Computed values

Within transition-state theory on optB88-vdW//r²SCAN+rVV10, bis(ethylcyclopentadienyl)ruthenium adsorbed on a full inhibitor layer of dichlorodimethylsilane (bound by SiMe2Cl2 + H* → SiC2H6Cl* + HCl; 2.8 per nm²), less one molecule per cell, on a-SiO2 with a surface OH coverage of 4.1 per nm² (1.45 nm² cell) (remark: not checked against measurements; one patch of a glass that a learned potential made; the slab has a lower form; with estimated vibrations) is found to have an Ea(molecular desorption, 250 °C) in the Arrhenius rate law of 1.04 eV, a decadic logarithm of the molecular desorption rate constant in s⁻¹ at 150 °C of 5.8, a decadic logarithm of the molecular desorption rate constant in s⁻¹ at 250 °C of 8.2 and a decadic logarithm of the molecular desorption rate constant in s⁻¹ at 350 °C of 9.8.

RuO4 adsorbed on a full inhibitor layer of butylamine (bound by BuNH2 → C4H11N*; 1.7 per nm²), less one molecule per cell, on amorphous Si3N4 with 4.3 NH2 and 4.3 NH per nm² (1.16 nm² cell) was studied in transition-state theory on r²SCAN+rVV10 (remark: not checked against measurements; a better pose may have been missed; one patch of a glass that a learned potential made; the adsorbed precursor is ionized, so this holds only at about one per cell; the slab has a lower form; with estimated vibrations), where its Ea(molecular desorption, 250 °C) in the Arrhenius rate law equals 0.85 eV, its log10 of the frequency factor for molecular desorption in s⁻¹ at 250 °C equals 15.4, its decadic logarithm of the molecular desorption rate constant in s⁻¹ at 150 °C equals 5.3, its decadic logarithm of the molecular desorption rate constant in s⁻¹ at 250 °C equals 7.2 and its decadic logarithm of the molecular desorption rate constant in s⁻¹ at 350 °C equals 8.5.